{"compound": "GaOs2O6", "space_group": "P2_1/c", "method": "r2SCAN meta-GGA", "remark": "the magnetic order is undecided", "net magnetic moment μ [μB/atom]": 0.0}
{"compound": "CuNiGa4S8", "space_group": "P-4", "method": "r2SCAN meta-GGA", "net magnetic moment μ [μB/atom]": 0.0}
{"compound": "SrMnGe2", "space_group": "I-4m2", "method": "r2SCAN meta-GGA", "net magnetic moment μ [μB/atom]": 0.0}
{"compound": "cubic inverse perovskite Ba3SbN", "method": "r2SCAN+rVV10", "net magnetic moment μ [μB/atom]": 0.0}